formula; space group; case; method; wavenumber of the lowest-lying optical phonon at the Brillouin zone centre (negative if imaginary) [cm⁻¹]
MgCdCl4; -; 2D slab; DFT (PBE); 68.83
LuYAl2O6; Imm2, #44; same cell size and shape as LaYAl2O6; MACE-MPA-0+D3(BJ) (machine-learned potential); 40.91